Computed values

Task: estimate the r2SCAN+rVV10//rev-vdW-DF2 result for the surface reaction cyclo[CCH(O)CH2CH2CHCHCH2CH2](ads) → cyclo[CCH(O)CH2CH2CCHCH2CH2](ads) + H(ads) on Ir(100) (remark: not checked against measurements).
Answer: reaction energy with each species adsorbed separately -0.63 eV

Task: estimate the DD-PBE0 on HSE06 geometries result for the Mg-Sn pair (MgIn–SnIn) in bixbyite In2O3 (charge +1, spin 1/2, on the In site with 6 O at a mean 2.18 Å and the In site with 6 O at a mean 2.19 Å, about C1 symmetry, nucleus: In with 6 O at 2.16 to 2.29 Å, 2.29 Å from the atom with the most spin).
Answer: NQCC of ¹¹⁵In 170 MHz and N↑ − N↓ in the atom's Voronoi cell -0.005 electrons

Task: estimate the r2SCAN+rVV10 result for Cl/InP(110) with 2.7 Cl atoms nm⁻² adsorbed on the originally clean surface (simulation cell with a 1.47 nm² cross-section parallel to the surface) (remark: a rebuilt layer, which a real surface needn't reach).
Answer: mean Bader charge before the modification, lifted surface In bonded to 2 Cl of the added atoms 0.87 e, final mean Bader charge on lifted surface In with 2 bonds to added Cl 1.26 e, mean d(In–P) of intact back bonds before modification (lifted surface In bearing 2 added Cl) 2.509 angstrom and final mean length of the In–P back bonds that survive modification, for surface In lifted and bonded to 2 added Cl 2.585 angstrom

Task: estimate the DFT (r2SCAN) result for ordered Co-for-Ru substitution (1 per 16 Ru sites) in Ru in P6_3/mmc, No. 194 (electrically neutral P-6m2 cell of Ru15Co, tensile test along [0001], fully relaxed apart from the imposed strain) (remark: not checked against measurements; earlier instabilities weren't tested; the pure host has one before its peak).
Answer: theoretical tensile strength, taken at the first true-stress peak 35.9 GPa, ε_eng at peak tensile stress 9.3 % and Δσ_ideal/σ_ideal(pure host) -21.1 %

Q: What does ωB97M-V//ωB97X-D3(BJ) give for the gas-phase dissociation InMe2(iPr-amd) → InMe2 + iPr-amd (iPr-amd: N,N'-diisopropylacetamidinato) (remark: not checked against measurements)?
A: The bond dissociation energy (BDE) at 0 K is 3.77 eV.

Task: estimate the hybrid DFT (HSE06) result for HfO2/GaN(0001) interface with a nearby nitrogen vacancy (0.9 Å into GaN from interface 2, N-polarity (000-1) face of GaN touching HfO2, 3 bonds to Ga and 1 to Hf) (remark: one site in one model).
Answer: spin-only total magnetic moment of the supercell, charge state -3 0.00 Bohr magnetons and shortest Ga-Hf distance across the vacancy in charge state -3 2.74 angstrom

Q: What does optB86b-vdW on r2SCAN geometries give for La replacing Al (LaAl) in PtAl2 in Fm-3m, No. 225 (rich limits from the elemental reference phases or the onset of spontaneous vacancy formation, neglecting secondary compound phases) (remark: not checked against measurements; may not be converged with the cell's size)?
A: The defect formation energy of dissolved La, Pt-rich chemical potentials, bulk La reference is 0.08 eV and the defect formation energy of dissolved La, Al-rich chemical potentials, bulk La reference is 1.41 eV.

Task: estimate the TASK on r2SCAN geometries result for F-43m ZnTe containing 5.6×10²⁰ cm⁻³ of P_Te defects (3.12% of Te sites) (periodically repeated neutral impurity, at the pure host's r2SCAN+rVV10 lattice constants, SOC not included) (remark: not checked against measurements).
Answer: distance of EF below the VB edge 0.159 eV and conduction band minimum relative to the Fermi level 2.754 eV